DFT results

CaCuCrS3 (P21/m); r2SCAN and HSE06; position of the strongest infrared absorption band: 281 1/cm; intensity of the strongest IR band: 524 km/mol; total IR intensity: 2329 km/mol; maximum polar LO phonon wavenumber: 351 1/cm
C15b HfNi5; DFT (r2SCAN); ω_max: 410 1/cm; DOS-weighted average phonon frequency ωav: 188 1/cm; Debye temp. (from avg. phonon frequency): 360 K; max. phononic bandgap width: 26 1/cm; vibrational energy at 0 K: 34.9 meV atom⁻¹; specific isochoric heat capacity cv at T = 298 K: 0.293 J/(g K)
NiSnF6 (R-3), T = 600 K; r2SCAN+U; cubic anharmonic force as a percentage of the harmonic force at classical thermal displacements: 27; Γ_4ph as a percentage of Γ_total for heat-carrying phonons: 21; tunnelling contribution as a percentage of thermal conductivity: 15
Y2Ti2O5Se2 (I4/mmm), holes; HSE06 + SOC; Seebeck coefficient at 600 K and a carrier concentration of 1e+18 cm⁻³: 547 μV K⁻¹; Seebeck coefficient at 600 K and a carrier concentration of 1e+19 cm⁻³: 349 μV K⁻¹; Seebeck coefficient at 600 K and a carrier concentration of 1e+20 cm⁻³: 163 μV K⁻¹; Seebeck coefficient at 600 K and a carrier concentration of 1e+21 cm⁻³: 98 μV K⁻¹
Lu15YO24 (C2); hybrid DFT (HSE06); electronic dielectric constant: 3.62; refraction index: 1.90; birefringence δ: 0.001; sub-gap reflectivity R: 0.097; electronic polarisability: 62.2 Å³ per formula unit
KTb2CuS4 (Cmcm); DFT (r2SCAN); position of the strongest infrared absorption band: 188 1/cm; intensity of the strongest IR band: 1024 km/mol; total IR intensity: 3036 km/mol; maximum polar LO phonon wavenumber: 334 1/cm
Y2TeO6 (P212121), T = 300 K; DFT (r2SCAN); cubic anharmonic force as a percentage of the harmonic force at classical thermal displacements: 13; Γ_4ph as a percentage of Γ_total for heat-carrying phonons: 3; tunnelling contribution as a percentage of thermal conductivity: 8
chalcopyrite-type CuPN2; DFT (r2SCAN); second-order elastic constant C11: 315 GPa; second-order elastic constant C12: 152 GPa; second-order elastic constant C13: 180 GPa; second-order elastic constant C33: 357 GPa; second-order elastic constant C44: 135 GPa; second-order elastic constant C66: 128 GPa
AgZnF6 (R-3); DFT (r2SCAN); rms vibrational amplitude of silver in the c direction at 298 K: 0.082 Å; u_rms,⊥c(Ag, 298 K): 0.090 Å; rms vibrational amplitude of zinc in the c direction at 298 K: 0.091 Å; u_rms,⊥c(Zn, 298 K): 0.101 Å; rms vibrational amplitude of fluorine in the c direction at 298 K: 0.128 Å; u_rms,⊥c(F, 298 K): 0.125 Å
MgHfPt2Sb2 (I-42d), valence-band holes; r2SCAN + SOC (remark: The undoped crystal's own electrons and holes change the coefficient by 10 μV/K or more up to 10¹⁹ per cm³ at 300 K, up to 10¹⁹ at 600 K and up to 10²⁰ at 900 K, and the second set's often at heavier doping and lower temperature too. Those values hang on the gap, and on giving electrons and holes the same relaxation time. HSE06 gives these bands a gap of 0.07 eV); Seebeck coefficient at 600 K and a carrier concentration of 1e+18 cm⁻³: 19 μV K⁻¹; Seebeck coefficient at 600 K and a carrier concentration of 1e+19 cm⁻³: 128 μV K⁻¹; Seebeck coefficient at 600 K and a carrier concentration of 1e+20 cm⁻³: 144 μV K⁻¹; Seebeck coefficient at 600 K and a carrier concentration of 1e+21 cm⁻³: 59 μV K⁻¹
Ag2NiVS4 (P-42m); r2SCAN+U and HSE06; electronic dielectric constant: 5.78; ionic dielectric constant: 0.41; refraction index: 2.40; birefringence δ: 0.526; sub-gap reflectivity R: 0.170; electronic polarisability: 28.3 Å³ per formula unit
Nb3Ru (Pm-3n); DFT (r2SCAN); λ: 0.53; proportion of the total e-ph coupling strength λ carried by the three lowest-lying branches: 15 %; superconducting transition temperature: 2.0 K; superconducting Tc from anisotropic theory: 2.1 K; McMillan Tc: 2.2 K; critical temperature Tc estimated with the Allen–Dynes equation: 2.2 K
Mg3MnO2(BO3)2 (C2/m); r2SCAN+U and HSE06; position of the strongest infrared absorption band: 1432 1/cm; intensity of the strongest IR band: 2171 km/mol; total IR intensity: 11128 km/mol; maximum polar LO phonon wavenumber: 1519 1/cm
alpha-beryllium sulphate; DFT (r2SCAN) (remark: signs depend on the cell's orientation); piezoelectric strain constant d14: 0.7 pC/N; piezoelectric strain constant d15: -0.1 pC/N; piezoelectric strain constant d31: -0.6 pC/N; piezoelectric strain constant d36: 5.8 pC/N
RuAl2 (I4/mmm), valence-band holes; r2SCAN + SOC (remark: The undoped crystal's own electrons and holes change the coefficient by 10 μV/K or more up to 10¹⁹ per cm³ at 300 K, up to 10²⁰ at 600 K and up to 10²⁰ at 900 K, and the second set's often at heavier doping and lower temperature too. Those values hang on the overlap, and on giving electrons and holes the same relaxation time. HSE06 gives these bands a gap of 0.45 eV); (S²σ/τ)_max at T = 600 K subject to abs(S) ≥ 100 μV/K: 37 ×10¹⁰ W/(m K² s)
Nd5O4(TeO3)2Cl3 (C2/m); DFT (r2SCAN) (remark: without LO-TO splitting); highest optical phonon frequency at Γ: 843 1/cm